formula & space group & case & method & remark & formation energy [eV] \\
\hline
β-MoSi2 & - & neutral V_{Mo} defect, 27-atom simulation cell, Mo-rich chemical potentials & optB88-vdW & doubtful: it includes the strain energy of another functional's geometry & 2.55 \\
InAl3Sb4 & Pmm2 & neutral V_{Sb} defect (next to 4 Al), 32-site supercell, all Δμ = 0 relative to the elemental phases & MACE-MPA-0 (machine-learned potential) & - & 3.07 \\